{"formula": "clean Si(001)-2×1 at an in-plane strain of +3.0%", "case": "reaction Te (adatom) + Si (top layer) → Te (top layer) + Si (adatom) (incorporation of an adatom), in-plane supercell area 2.51 nm²", "xc": "rev-vdW-DF2//r2SCAN+rVV10", "remark": "not checked against measurements; includes a rearrangement of the surface", "E_inc (negative = favorable) [eV]": 0.37}
{"formula": "reaction Sc(Me-amd)Cp2* + H* → ScCp2* + HMe-amd* on Al/Sc-terminated Al3Sc(111) precovered with 6.9 H per nm²", "case": "2.03 nm² cell, HMe-amd: N,N'-dimethylacetamidine, Me-amd: N,N'-dimethylacetamidinate", "xc": "harmonic transition-state theory on optB88-vdW//rev-vdW-DF2", "remark": "the same calculation in rev-vdW-DF2 missed its lab check on clean surfaces' barriers; the layer rearranges into a higher form than its reference, and a lower one may exist; the search may have missed a lower arrangement of the layer; only an estimate, as no saddle converged; may be too fast, as any rise to the separated fragments isn't counted", "log10 of the forward rate constant in s⁻¹ at 200 °C, per site at unit coverages": -14.9, "log10 of the forward rate constant in s⁻¹ at 300 °C, per site at unit coverages": -10.3, "log10 of the forward rate constant in s⁻¹ at 400 °C, per site at unit coverages": -7.0}
{"formula": "diamond cubic Si", "sg": "Fd-3m", "case": "Al on Si's site next to Se on Si's site, charge 0, spin 1/2, about C3v symmetry, nucleus: Si with 4 Si at 2.36 Å, 4.5 Å from the atom with the most spin, mean of 3 alike", "xc": "HSE06 hybrid DFT", "remark": "probably depends on the cell's size", "site spin magnetisation (Voronoi-cell integration) [electrons]": 0.001, "site-projected net spin of s character (PAW sphere) [electrons]": 0.001}
{"formula": "a single Ga adatom on Cu(100)", "xc": "transition-state theory on r2SCAN+rVV10", "remark": "this method missed its lab check on barriers", "hopping rate per path in the easiest direction at 25 °C [s⁻¹]": 60000, "hopping rate per path in the easiest direction at 100 °C [s⁻¹]": 2.3e+06, "hopping rate per path in the easiest direction at 250 °C [s⁻¹]": 1.4e+08, "hopping rate per path in the easiest direction at 400 °C [s⁻¹]": 1.4e+09}